{"compound": "3C-SiC", "space_group": "F-43m", "system": "Rh on Si's site, net spin 1 μB at charge 0 and 2 μB at charge -1", "method": "r²SCAN", "remark": "one charge would lose its carrier to a band; such values missed their lab check", "reorganisation energy λ for q = 0, starting at the q = -1 equilibrium geometry [eV]": 0.24, "Huang–Rhys factor S for relaxation in charge state 0 from the geometry of charge state -1": 3.4, "ħΩ (charge 0, 0/-1 configuration coordinate) [meV]": 57, "reorganisation energy λ for q = -1, starting at the q = 0 equilibrium geometry [eV]": 0.23, "Huang–Rhys factor S for relaxation in charge state -1 from the geometry of charge state 0": 3.3, "ħΩ (charge -1, 0/-1 configuration coordinate) [meV]": 57}
{"compound": "AbC AcB-stacked antiparallel heterobilayer of MgCl2 on PtS2", "system": "sites lettered from the bottom, anions in capitals, strained to a common lattice", "method": "HSE06-D3(BJ) on r²SCAN+rVV10 geometries", "remark": "not checked against measurements", "Δφ (electrostatic potential in vacuum, above minus below) [mV]": 143.8}
{"compound": "isolated slab with 8 metal-atom layers built from bulk P21/c ZrO2 in the (101) orientation", "system": "with 3 H2O taken up on each face per 42 Å² cell", "method": "one-shot HSE06 on r²SCAN+rVV10 orbitals and geometries", "remark": "the same calculation in r2SCAN+rVV10 missed its lab check", "surface formation energy (mean of both faces, relative to the crystal and free H2O at 0 K) [J m⁻²]": 0.04, "ΔE_ads per H2O vs. the bare slab (exothermic if negative) [eV]": -1.323}
{"compound": "SnO2", "space_group": "#136", "system": "rutile-type structure, in tension along [001], other stresses relaxed", "method": "r²SCAN", "transverse strain ε_[100] under an applied tensile strain of 1% [%]": -0.3, "transverse strain ε_[100] under an applied tensile strain of 2.5% [%]": -0.9, "transverse strain ε_[100] under an applied tensile strain of 5% [%]": -1.7, "transverse strain ε_[100] under an applied tensile strain of 7.5% [%]": -2.5, "transverse strain ε_[100] under an applied tensile strain of 10% [%]": -3.2, "transverse strain ε_[100] under an applied tensile strain of 12.5% [%]": -4.0}
{"compound": "GaAs", "space_group": "#216", "system": "nitrogen on the arsenic sublattice at the Ga-core 30° Shockley partial dislocation, Burgers vector 1/6⟨112⟩, line along ⟨110⟩, glide plane (111), core structure: glide set, with its core atoms paired along the line, one defect per 16.0 Å of line", "method": "r²SCAN", "dNN(N) at the dislocation core, q = 0 [Å]": 2.01, "Löwdin atomic charge of N at the dislocation core (defect charge state 0) [e]": -0.73, "distance of the lowest-energy site from the dislocation core centre, charge state 0 [Å]": 3.1, "Voronoi excess volume, before segregation, of its most favourable core site at charge 0 [%]": -0.4}
{"compound": "H abstraction from CH3CH2I* forming CH2CH2I* and H* on Ir(111) functionalized with 3.1 acac per nm²", "system": "1.61 nm² cell, acac: acetylacetonate", "method": "harmonic transition-state theory on RPBE//rev-vdW-DF2", "remark": "the layer rearranges into a higher form than its reference, and a lower one may exist; an adsorbed state may be short-lived; the layer rearranges into a lower form than its reference; the layer has a lower arrangement that the search missed; the barrier may be too high, as the path starts above the reactants' lowest state; the search may have missed a lower arrangement of the layer", "log10(k_rev/s⁻¹) at 300 °C, per site at unit coverages": 4.5}
{"compound": "amorphous In-Ga-Zn oxide (In:Ga:Zn = 3:1:1)", "system": "O atom (neighbours Ga at 1.87 Å (which has 4 O), In at 2.04 Å (5 O), In at 2.04 Å (4 O); 2.4 Å from the defect) at an O vacancy holding one H (charge +1; as H on metal; the missing O was bonded to 4 In; nearest metals In at 2.1 Å, In at 2.3 Å, In at 2.3 Å, In at 2.5 Å and In at 3.1 Å)", "method": "r²SCAN", "remark": "such values missed their lab check; a learned potential made the glass", "C_Q (e²qQ/h) of ¹⁷O [MHz]": 5.47, "η (EFG)": 0.37}
{"compound": "Mn_Al substitutional defect at the Σ11 (113)/[1-10] symmetric tilt GB in L1₂ Al3Sc", "system": "1.81 solute atoms per nm²", "method": "LDA", "magnetic moment at the Mn solute site [μB]": 2.97}
{"compound": "a parallel bilayer of CdI2-type ZnI2 midway between AbC AbC and AbC BcA stacking", "system": "sites lettered from the bottom, anions in capitals", "method": "r²SCAN+rVV10", "remark": "not checked against measurements", "E − E(AbC AbC) [meV per unit cell]": 14.69, "perpendicular distance between facing atomic planes of neighbouring layers [Å]": 3.700}
{"compound": "aqueous cleavage of the Zn-O bond of Zn(OH)(H2O)2-OIn(OH)2(H2O) (a cluster model of an oxide of In, Ga, Zn or Sn, such as IGZO or ITO) by H2O2 (keeping its O-O bond)", "system": "3 further explicit waters, etchant at 1 mol/L, a path on which the metal first binds the new group", "method": "LC-ωPBE-D3(BJ)/SMD//B3LYP-D4", "remark": "this method missed its lab check; includes the metal's uptake of water; the metal may hold too few waters; forms with a further bridge, which can be much lower, were left out", "Gibbs free energy of the reactant complex relative to the separated reactants at 25 °C [kJ/mol]": -4.3, "G_rel of the 1st TS (forming Zn–O bond, 25 °C, zero at separated reactants) [kJ/mol]": 8.8, "ΔG(INT1) at 25 °C relative to separated reactants (scissile bond intact, incoming non-water ligand coordinated to the metal) [kJ/mol]": 1.0, "TS2 free energy referenced to the free reactants (H-transfer step, T = 25 °C) [kJ/mol]": 8.0, "ΔG(separated reactants → Int2) at 25 °C, with the bond still intact and a new ligand other than water on the metal [kJ/mol]": 0.9, "G_rel of the 3rd TS (Zn-O bond-breaking step, T = 25 °C, zero at isolated reactants) [kJ/mol]": 29.4}
{"compound": "elementary step HCOOH* → COOH* + H* on N(CH3)2-covered Mo(110) with 4.5 preadsorbed N(CH3)2 per nm²", "system": "1.12 nm² cell", "method": "r²SCAN+rVV10//rev-vdW-DF2", "remark": "the same calculation in rev-vdW-DF2 missed its lab check on clean surfaces' barriers; the layer rearranges into a higher form than its reference, and a lower one may exist; any barrier to entering the layer is left out", "apparent activation barrier, referenced to the gas-phase reactant [eV]": -0.95}
{"compound": "amorphous SiO2 with 1.4 free OH per nm²", "system": "one impact of a neutral 50 eV Ar atom, incident at 75° from the normal, on a line that passes 1.09 Å from O 0.7 Å below the top and 0.87 Å from Si 1.7 Å below the top, slab at 0 K", "method": "r²SCAN molecular dynamics", "remark": "one trajectory, not a mean; a learned potential made the glass", "maximum depth d_max of Ar below the topmost host atom (negative above it) [Å]": 0.42, "r_min(projectile–H) over the trajectory [Å]": 2.67, "r_min(projectile–O) over the trajectory [Å]": 1.61, "r_min(projectile–Si) over the trajectory [Å]": 1.50}
{"compound": "aqueous Si-Cl bond hydrolysis in the halogen-etched Si model cluster Si(SiH3)3-Cl", "system": "6 further explicit waters, in pure water, direct path with no adduct", "method": "PBE0-D3(BJ)/SMD//B3LYP-D4", "remark": "this method missed its lab check; the change with temperature is unreliable", "per-bond log10 TST rate (rate in s⁻¹) in water alone at T = 80 °C": 6.4, "per-bond log10 TST rate (rate in s⁻¹) in water alone at T = 160 °C": 6.0}
{"compound": "aqueous cleavage of the Si-Ge bond of Si(OH)2-Ge on an edge of a ten-atom cage cut from silicon and capped with H, as on a (100) face, with Si elsewhere (a cluster model of SiGe) by OH⁻", "system": "3 further explicit waters, etchant at 1 mol/L, associative path", "method": "ωB97M-V/C-PCM//B3LYP-D4", "remark": "this method missed its lab check; the change with temperature is unreliable; ωB97M-V's barriers for Ge and SiGe are far above those from measured etch rates", "log10 of the Eyring rate constant per bond (s⁻¹) at 80 °C and 1 M etchant": 4.7}
{"compound": "Ga-Zn-O in the amorphous phase (Ga:Zn at. ratio 5:1)", "system": "O atom (bonded to 3 Ga; 2.64 Å from the defect) at an O vacancy (charge +2; the missing O was bonded to 3 Ga; nearest metals Ga at 1.8 Å, Ga at 1.9 Å, Ga at 2.6 Å, Ga at 3.2 Å and Ga at 3.3 Å)", "method": "r²SCAN", "remark": "such values missed their lab check; a learned potential made the glass; includes a lasting rearrangement of the glass", "C_Q (e²qQ/h) of ¹⁷O [MHz]": 5.70, "η (EFG)": 0.14}
{"compound": "ordered Hf0.5Zr0.5O2", "space_group": "#7", "system": "complex formed by Zr-site La and Hf-site Ta (La_Zr–Ta_Hf), polar orthorhombic phase, Hf and Zr in alternate (001) planes, charge +1, spin 1/2, about C1 symmetry, nucleus: O with 1 O at 2.07 Å, 2 Hf at 2.20 to 2.33 Å and 2 Zr at 2.22 to 2.27 Å, 2.07 Å from the atom with the most spin", "method": "PBEsol on HSE06 geometries", "remark": "a lower, rearranged state exists", "¹⁷O hyperfine coupling (Axx + Ayy + Azz)/3 [MHz]": -48.4, "¹⁷O anisotropic hfi parameter (A∥ − a)/2 [MHz]": -56.5, "¹⁷O quadrupole coupling constant [MHz]": -5.26, "integrated spin magnetization in the atom's Voronoi volume [electrons]": 0.358}